When the band of the O-H stretch of hydrogen-bonded OH bonded to Hf and Si (one mode per cell) at the reacting site before the step O-H* + O-Hf(OH)3* → (O)2Hf(OH)2* + H2O (earlier: HfCl4 binds at O-H and loses Cl as HCl, then H2O replaces the grafted group's Cl with OH, releasing HCl (three times)) on amorphous SiO2 with 4.1 OH per nm² (1.5 nm² cell) is calculated with rev-vdW-DF2 (remark: one small patch, and a learned potential made the glass), the mean length of the stretching bonds is 0.990 Å.
We ran PBEsol on HSE06 geometries on a La–La defect pair (La_Hf–La_Hf) in baddeleyite-type hafnium oxide (charge -1, spin 1/2, about C1 symmetry, nucleus: La with 7 O at 2.24 to 2.44 Å, part of the defect, 4.36 Å from the atom with the most spin) (remark: this charge is never the stable one; the isotropic part lacks core polarization) and found that its isotropic ¹³⁹La hyperfine coupling a is 5.88 MHz and its axial ¹³⁹La hyperfine coupling b (A∥ = a + 2b) is 6.20 MHz.
When the aqueous cleavage of the Sn-O bond of Sn(OH)3-OGa(OH)2(H2O) (a cluster model of an oxide of In, Ga, Zn or Sn, such as IGZO or ITO) by HF with H3O⁺ (3 further explicit waters, etchant at 1 mol/L, its parts already together, a path on which the metal first binds the new group) is calculated with r²SCAN-D4/SMD//B3LYP-D4 (remark: this method missed its lab check; the change with temperature is unreliable; the metal has fewer neighbors than in many solids, so may react far more easily than its film; the metal may hold too few waters; ωB97M-V's barriers on metals are below measured ones; forms with a further bridge, which can be much lower, were left out), the log10 of the Eyring rate per bond in s⁻¹ (80 °C, 1 mol/L of preassociated etchant) is 4.1.
We ran HSE06 at r²SCAN's lattice on a N–La defect pair (N_O–La_Zr) in ordered Hf0.5Zr0.5O2 in Pc, No. 7 (polar orthorhombic phase, Hf and Zr in alternate (001) planes, charge +2, at a 3-fold site of O, C1 symmetry) and found that its mean distance from N to 2 O neighbours (for the defect's N) is 1.443 Å.
We ran r²SCAN + transition-state theory with a kT/h prefactor on a regular O atom near the interface of nitrided SiO2 on the polar faces of 4H-SiC (0.6 Å into the amorphous SiO2 from interface 2, the C face, (000-1), of 4H-SiC against nitrided SiO2, total charge +1, reaction: H in a bond of the channel → H on the interface's O) (remark: one path at one site in one model; not checked against measurements) and found that its log10 of the zero-point-corrected forward rate per second (at 125 °C) is -2.6, its log10 of the zero-point-corrected forward rate per second (at 400 °C) is 4.0, its log10 of the zero-point-corrected reverse rate per second (at 125 °C) is -13.7 and its log10 of the zero-point-corrected reverse rate per second (at 400 °C) is -2.6.
We ran hybrid DFT (HSE06) on a Zn–Sn defect pair (Zn_Ga–Sn_Ga) in monoclinic IGZO in P2/m, No. 10 (with its cations ordered, net spin 1 μB at charge +1 and 0 μB at charge 0) (remark: such energies were too low in their lab check) and found that its vertical emission energy if radiative (electron capture at charge +1) is 1.70 eV and its vertical photoionization energy (hole release from charge +1) is 1.32 eV.
We ran DFT (r2SCAN) on the polar Pca2₁ phase of ZrO2 with 3.12 cat.% Ba and 3.12 cat.% W (stress-free, one quasi-random Zr30BaWO64 cell) (remark: not checked against measurements) and found that its computed band gap (counting any defect levels) is 2.8 eV.
When a Sn–O defect pair (Sn_C–O_C) in cubic diamond (carbon) (charge +1, Cs symmetry) is calculated with HSE06 at r²SCAN's lattice, the mean distance from O to 2 C neighbours (for the defect's O) is 1.443 Å.
We ran r²SCAN with semicore states on an O atom (bonded to 1 Ga and 3 Zn at 1.87 to 2.21 Å) in amorphous Ga-Zn oxide (Ga:Zn = 1:1) (defect-free, quenched sample 5) (remark: such values missed their lab check; a learned potential made the glass) and found that its quadrupole coupling C_Q of ¹⁷O is -3.17 MHz.
When a surface Ti atom (bonded to H and 9 Ti; level with the adsorbate-free surface's top heavy atom; one of 2 alike) beside the adsorbed product of the step NH3 → NH2* + H* (NH3 dissociates at a bond to H) on adsorbate-free Ti(0001) (coverage 0.84 per nm²) is calculated with RPBE ΔSCF on r²SCAN+rVV10 geometries (remark: its lab check passed, but had no case like this; the product may have lower forms), the core-level Ti 2p3/2 binding energy (from the Fermi level, calibrated to one measured line) is 453.73 eV and the core-level Ti 2p3/2 binding-energy shift (relative to the substrate's own line) is 0.00 eV.
We ran optB88-vdW//rev-vdW-DF2 on the Rh(CH2CHCH2)(CO)2* fragmentation step giving Rh(CO)2* + CH2CHCH2* on an Rh(100) slab (remark: the same calculation in rev-vdW-DF2 missed its lab check; it probably has a faster way to split) and found that its activation barrier from the adsorbed reactant is 0.16 eV and its energy of the transition state relative to the gas-phase reactant is -3.43 eV.
We ran LAK ΔSCF on r²SCAN geometries on an O atom (neighbours Ga at 1.85 Å (which has 4 O), In at 2.08 Å (5 O), In at 2.19 Å (6 O); 2.56 Å from the defect) at interstitial H (charge -1; as H on metal; nearest metals Ga at 1.5 Å, Ga at 2.8 Å, Ga at 3.0 Å, Ga at 3.3 Å and In at 3.4 Å) in amorphous oxide of In and Ga in the atomic ratio 1:2 (remark: not checked against measurements; a learned potential made the glass; usually not the lowest form at this charge; without the cell's charged background, about 0.2 eV higher per unit of positive charge) and found that its core-level O 1s binding-energy shift (relative to its element's mean in the defect-free film) is -0.56 eV.
When an O atom (bonded to 3 In and 1 Ga; 3.89 Å from the defect) at an O vacancy holding one H (charge -1; as H on metal; the missing O was bonded to 1 In, 1 Ga and 1 Zn; nearest metals In at 1.9 Å, Ga at 2.0 Å, Zn at 2.4 Å, In at 2.5 Å and Ga at 3.0 Å) in amorphous oxide with a metal composition of In:Ga:Zn = 3:2:1 is calculated with DFT (r2SCAN) (remark: such values missed their lab check; a learned potential made the glass; it may ionize in a larger cell; metals trap two of the electrons, and in HSE06 such forms are almost never as stable as charge +1; includes a lasting rearrangement of the glass), the quadrupole coupling C_Q of ¹⁷O is -2.12 MHz and the field-gradient asymmetry η is 0.17.
We ran DFT (r2SCAN) on intergranular diffusion of phosphorus along the Σ3(111)[1-10] symmetrical tilt boundary of bcc molybdenum (remark: this method missed its lab check) and found that its activation energy including any defect formation (along [1-10]) is 2.25 eV, its activation energy including any defect formation (along [11-2]) is 2.25 eV, its activation energy in the easiest direction minus the bulk's is -1.79 eV and its activation energy in the easiest direction minus the bulk's, plus the segregation energy is -3.61 eV.
When the reaction MoOBr* → MoBr* + O* on Si-terminated Mo3Si(110) precovered with 8.9 O per nm² (1.35 nm² cell) is calculated with optB88-vdW//rev-vdW-DF2 (remark: the same calculation in rev-vdW-DF2 missed its lab check on clean surfaces' barriers; the surface itself rearranges; the layer has a lower arrangement that the search missed; the layer rearranges into a higher form than its reference, and a lower one may exist), the activation barrier from the adsorbed reactant is 0.78 eV.
We ran BEEF-vdW on rev-vdW-DF2 geometries on an ordered monolayer of the phosphonic acid C6H2F5O3P (R-PO(OH)2 → RPO3H* + ½ H2, R = pentafluorophenyl) on bare Ir(111) substrate (2.62 molecules per nm², 1 per cell) (remark: not checked against measurements) and found that its work function of the uncoated surface is 5.71 eV.